Relaxed structures from a DFT study of a free-standing (111) film of 5 cation layers cut from non-polar orthorhombic (Pbcn) HfO2; indexed on a 4.9 × 5.7 × 5.2 Å cell, at +1.5% biaxial strain, bare

They can include metastable forms, forms that only their symmetry keeps from distorting, and reference structures, such as a clean host or a free molecule. Many lattices were held, and may come from another functional. Learned potentials proposed many of the starting structures, and made any amorphous part.

A film (20 Hf and 40 O atoms), relaxed in r2SCAN+rVV10:
60
Lattice="7.2551 0 0 -3.4087 6.8323 0 0 0 27.3" pbc="T T F"
O 4.087 0.458 7.017
O 1.172 1.159 7.239
O 3.009 5.435 7.264
O -0.631 4.484 7.495
Hf 1.075 5.578 7.903
Hf -2.536 6.028 7.998
Hf 3.005 1.678 8.186
Hf -0.3 2.478 8.234
O 4.891 2.48 8.611
O 1.578 3.343 8.601
O -0.636 6.707 9.096
O -0.169 0.579 9.215
O 4.483 4.989 9.726
O 1.577 5.645 9.929
O -0.445 3.169 10.153
O 2.991 2.151 10.362
Hf 4.798 3.194 10.628
Hf 1.449 3.651 10.771
Hf 3.378 6.407 10.957
Hf 3.406 0.009 11.079
O 5.258 1.035 11.371
O -1.99 6.822 11.577
O 3.201 4.406 11.776
O 0.338 5.074 12.012
O 0.989 2.609 12.484
O 5.377 3.323 12.692
O 3.297 0.915 12.986
O 3.302 6.704 13.154
Hf 1.309 0.874 13.494
Hf 5.19 1.361 13.567
Hf -0.079 4.051 13.733
Hf 3.802 4.537 13.806
O -1.6 5.54 14.146
O 1.813 4.496 14.314
O -0.266 2.088 14.608
O 4.121 2.803 14.816
O 4.773 0.337 15.288
O 1.91 1.005 15.524
O 3.693 5.421 15.723
O -0.147 4.377 15.929
Hf 1.705 5.403 16.221
Hf -1.675 5.837 16.343
Hf 3.662 1.76 16.529
Hf 0.313 2.217 16.672
O 2.119 3.261 16.938
O 5.556 2.242 17.147
O 0.125 6.598 17.371
O 0.628 0.422 17.574
O -1.975 4.832 18.085
O 2.338 5.536 18.204
O 3.533 2.068 18.699
O 0.22 2.931 18.689
Hf 5.411 2.933 19.066
Hf 2.106 3.733 19.114
Hf -3.017 6.216 19.302
Hf 0.627 6.665 19.397
O 5.742 0.926 19.805
O -1.307 6.808 20.036
O 3.939 4.252 20.061
O 1.024 4.954 20.283
